Q: What does DFT-HSE06 give for CO₂-I?
A: The calculated smallest valence-to-conduction band separation at the same k-point is 8.73 eV.

Task: estimate the DFT-HSE06 result for SmAgO₂ [R-3m] (remark: 4f levels left out).
Answer: calculated smallest valence-to-conduction band separation at the same k-point 4.26 eV and calculated Eg^SOC 3.83 eV

Task: estimate the DFT-HSE06 result for LiTaTeO₆ [R3].
Answer: calculated smallest valence-to-conduction band separation at the same k-point 4.72 eV, crystal density 6.71 g cm⁻³ and formation energy ΔEcp relative to the most competing phases -17 meV/atom

Q: What does DFT-HSE06 give for BaZn₃ScGaO₇ [P6₃mc]?
A: The calculated smallest valence-to-conduction band separation at the same k-point is 4.15 eV.

Q: What does DFT-HSE06 give for Cu₂Al₂Te₃S [C2]?
A: The calculated smallest valence-to-conduction band separation at the same k-point is 2.06 eV and the calculated Eg^SOC is 1.94 eV.

Q: What does DFT-HSE06 give for Cd3ZnSe4 [P-43m]?
A: The calculated smallest valence-to-conduction band separation at the same k-point is 1.63 eV, the calculated Eg^SOC is 1.49 eV, the crystal density is 5.43 g cm⁻³ and the formation energy ΔEcp relative to the most competing phases is 9 meV/atom.

Q: What does DFT-HSE06 give for CsNaS₃ [Cmc2₁]?
A: The calculated smallest valence-to-conduction band separation at the same k-point is 2.58 eV, the calculated Eg^SOC is 2.55 eV, the crystal density is 2.87 g cm⁻³ and the formation energy ΔEcp relative to the most competing phases is 28 meV/atom.

Task: estimate the DFT-HSE06 result for Ag2CdSiO4 [Pc].
Answer: calculated smallest valence-to-conduction band separation at the same k-point 1.88 eV

Q: What does DFT-HSE06 give for CaCuSF [P4/nmm]?
A: The calculated smallest valence-to-conduction band separation at the same k-point is 2.91 eV.

Task: estimate the DFT-HSE06 result for wolframite-type ScTaO₄.
Answer: calculated smallest valence-to-conduction band separation at the same k-point 5.86 eV

Task: estimate the DFT-HSE06 result for Sc2O2S [P63/mmc].
Answer: calculated smallest valence-to-conduction band separation at the same k-point 3.76 eV, crystal density 3.80 g cm⁻³ and formation energy ΔEcp relative to the most competing phases -24 meV/atom

Q: What does DFT-HSE06 give for GdBiSe₃ [R3m]?
A: The calculated smallest valence-to-conduction band separation at the same k-point is 1.53 eV.

Task: estimate the DFT-HSE06 result for ordered Hg₀.₇₅Cd₀.₂₅Se [I-42m].
Answer: calculated smallest valence-to-conduction band separation at the same k-point 0.23 eV and calculated Eg^SOC 0.11 eV

Q: What does DFT-HSE06 give for LiHgPS₄ [I-4]?
A: The calculated smallest valence-to-conduction band separation at the same k-point is 3.65 eV.

Q: What does HSEsol give for 8H-SiC [P6₃mc]?
A: The calculated smallest valence-to-conduction band separation at the same k-point is 3.80 eV, the crystal density is 3.27 g cm⁻³ and the formation energy ΔEcp relative to the most competing phases is -312 meV/atom.
Measurements on SiC (3C, F-43m) find a smallest direct gap of 6.0 eV (298 K). Measurements on SiC (4H, P63mc) find a density of 3.22 g/cm³ (298 K, from lattice parameters).

Task: estimate the DFT-r2SCAN result for BaMgO₂ [P3₁21].
Answer: calculated smallest valence-to-conduction band separation at the same k-point 3.87 eV

Task: estimate the DFT-HSE06 result for Ag₂MgGeO₄ [Pc].
Answer: calculated smallest valence-to-conduction band separation at the same k-point 2.29 eV

Q: What does DFT-HSE06 give for LiMoS₂ [P-1]?
A: The calculated smallest valence-to-conduction band separation at the same k-point is 1.63 eV and the calculated Eg^SOC is 1.59 eV.

Q: What does DFT-HSE06 give for TbBi₂O₄Br [P4/mmm] (remark: 4f levels left out)?
A: The calculated smallest valence-to-conduction band separation at the same k-point is 2.84 eV.

Q: What does DFT-HSE06 give for NaLiTe [P4/nmm]?
A: The calculated smallest valence-to-conduction band separation at the same k-point is 3.19 eV.

Q: What does DFT-HSE06 give for Bi₃O₂S₃ [I4/mmm]?
A: The calculated smallest valence-to-conduction band separation at the same k-point is 0.87 eV and the calculated Eg^SOC is 0.40 eV.

Q: What does DFT-HSE06 give for CuGeAsS [Pca2₁]?
A: The calculated smallest valence-to-conduction band separation at the same k-point is 1.25 eV.

Task: estimate the DFT-HSE06 result for BaTiN₂ [Cmce].
Answer: calculated smallest valence-to-conduction band separation at the same k-point 2.26 eV and calculated Eg^SOC 2.26 eV

Q: What does DFT-HSE06 give for TlYTe₂ [R-3m]?
A: The calculated smallest valence-to-conduction band separation at the same k-point is 1.91 eV and the calculated Eg^SOC is 0.88 eV.